First-principles data

## gallium nitride (GaN), N monovacancy (VN), total magnetic moment 0 μB for q = +1 and 1 μB for q = 0
DD-r2SCAN results
remark: such values missed their lab check
reorganisation energy λ for q = +1, starting at the q = 0 equilibrium geometry: 0.82 eV
Huang–Rhys factor in charge state +1, starting from the geometry of charge state 0: 28
ħΩ (charge +1, +1/0 configuration coordinate): 25 meV
ħΩ (charge 0, +1/0 configuration coordinate): 25 meV
luminescence band width at 0 K for capture of a hole by the defect with charge 0: 0.41 eV

## α-quartz silica (P3₂21), interstitial O (Oᵢ), N↑ − N↓ equivalent to 1 μB at q = -1 and 0 μB at q = -2, higher-lying local minimum at q = -1
DFT-r2SCAN results
remark: such barriers missed their lab check, and real ones can be far lower
ΔEb for electron capture, q = -1 (classical, from potential energy curves along the configuration coordinate): 0.09 eV
electron capture barrier from Marcus theory (initial charge state -1): 0.13 eV
Marcus barrier for hole capture in charge state -2: 0.40 eV

## amorphous In-Ga-O with In:Ga = 1:1, O atom (bonded to 1 In and 2 Ga; 2.75 Å from the defect) at an O vacancy (charge 0; the missing O was bonded to 3 In; nearest metals In at 1.8 Å, In at 2.0 Å, In at 2.0 Å, Ga at 3.2 Å and In at 3.6 Å)
LAK on r2SCAN geometries results
remark: such values missed their lab check; a learned potential made the glass
¹⁷O quadrupole coupling constant (C_Q): 5.96 MHz

## gas-phase reaction Zn(iPrCp)2 → Zn(iPrCp) + iPrCp
CCSD(T)//PBE0-D3(BJ) results
remark: not checked against measurements
bond strength as the dissociation enthalpy at T = 298 K: 266.1 kJ/mol